First-principles data

Ga₄PAs₂Sb in P-42m, tetragonal by DFT (LDA) => second-order elastic constant C33 113.8 GPa, second-order elastic constant C44 53.69 GPa, Voigt-Reuss-Hill Poisson ratio ν_VRH 0.259, estimated Vickers hardness (empirical correlation) 6.407 GPa, longitudinal acoustic velocity (polycrystalline average) 4.983 km s⁻¹, transverse elastic wave velocity in the polycrystal 2.843 km s⁻¹
IrPdGe in P-62m, hexagonal by DFT-PBEsol => second-order elastic constant C33 247.7 GPa, second-order elastic constant C44 72.09 GPa, Voigt-Reuss-Hill Poisson ratio ν_VRH 0.389, longitudinal acoustic velocity (polycrystalline average) 4.566 km s⁻¹, transverse elastic wave velocity in the polycrystal 1.949 km s⁻¹, θ_D^el 267.0 K
KZn₂AlS₄ in I-42m, tetragonal by DFT-PBEsol => second-order elastic constant C33 41.37 GPa, second-order elastic constant C44 20.93 GPa, Voigt-Reuss-Hill Poisson ratio ν_VRH 0.376, longitudinal acoustic velocity (polycrystalline average) 4.648 km s⁻¹, transverse elastic wave velocity in the polycrystal 2.070 km s⁻¹, θ_D^el 248.8 K
CaLiSn in I4/mmm, tetragonal by DFT-HSE06 => second-order elastic constant C33 74.30 GPa, second-order elastic constant C44 17.59 GPa, Voigt-Reuss-Hill Poisson ratio ν_VRH 0.237, longitudinal acoustic velocity (polycrystalline average) 4.209 km s⁻¹, transverse elastic wave velocity in the polycrystal 2.471 km s⁻¹, θ_D^el 274.8 K
Mg₂SiSe₄ in I-42m, tetragonal by DFT-HSE06 => second-order elastic constant C33 37.34 GPa, second-order elastic constant C44 20.96 GPa, Voigt-Reuss-Hill Poisson ratio ν_VRH 0.311, longitudinal acoustic velocity (polycrystalline average) 3.807 km s⁻¹, transverse elastic wave velocity in the polycrystal 1.996 km s⁻¹, θ_D^el 221.0 K
TiRhP in P-62m by DFT-PBEsol => second-order elastic constant C33 325.3 GPa, second-order elastic constant C44 112.2 GPa, Voigt-Reuss-Hill Poisson ratio ν_VRH 0.295, longitudinal acoustic velocity (polycrystalline average) 7.018 km s⁻¹, transverse elastic wave velocity in the polycrystal 3.787 km s⁻¹, θ_D^el 528.8 K
In2Ga2P3Sb in R3m by DFT-PBEsol => second-order elastic constant C33 128.8 GPa, second-order elastic constant C44 30.91 GPa, Voigt-Reuss-Hill Poisson ratio ν_VRH 0.278, estimated Vickers hardness (empirical correlation) 5.113 GPa, longitudinal acoustic velocity (polycrystalline average) 4.748 km s⁻¹, transverse elastic wave velocity in the polycrystal 2.634 km s⁻¹
Tl₃BiTe₄ in I4/mmm, tetragonal by DFT-PBEsol => second-order elastic constant C33 58.29 GPa, second-order elastic constant C44 7.22 GPa, Voigt-Reuss-Hill Poisson ratio ν_VRH 0.363, longitudinal acoustic velocity (polycrystalline average) 2.560 km s⁻¹, transverse elastic wave velocity in the polycrystal 1.187 km s⁻¹, θ_D^el 125.3 K
Ba₂SeTe in R-3m, rhombohedral by DFT-r2SCAN => second-order elastic constant C33 52.84 GPa, second-order elastic constant C44 27.49 GPa, Voigt-Reuss-Hill Poisson ratio ν_VRH 0.256, longitudinal acoustic velocity (polycrystalline average) 3.517 km s⁻¹, transverse elastic wave velocity in the polycrystal 2.015 km s⁻¹, θ_D^el 194.6 K
K₂BeO₂ in I4/mmm, tetragonal by DFT-PBEsol => second-order elastic constant C33 90.84 GPa, second-order elastic constant C44 7.62 GPa, Voigt-Reuss-Hill Poisson ratio ν_VRH 0.321, longitudinal acoustic velocity (polycrystalline average) 4.956 km s⁻¹, transverse elastic wave velocity in the polycrystal 2.547 km s⁻¹, θ_D^el 324.5 K
TiTaCu in P4/nmm, tetragonal by DFT-PBEsol => second-order elastic constant C33 244.5 GPa, second-order elastic constant C44 82.77 GPa, polarization-averaged intraband plasma energy 5.254 eV, basal-plane Drude plasma energy ħω_p 5.950 eV, c-axis Drude plasma frequency 3.462 eV, direction-averaged ρλ 7.720 10⁻¹⁶ Ω m²
Ta5Re in P4/mmm by DFT-HSE06 => second-order elastic constant C33 322.5 GPa, second-order elastic constant C44 117.5 GPa, Voigt-Reuss-Hill Poisson ratio ν_VRH 0.306, longitudinal acoustic velocity (polycrystalline average) 4.621 km s⁻¹, transverse elastic wave velocity in the polycrystal 2.442 km s⁻¹, θ_D^el 313.8 K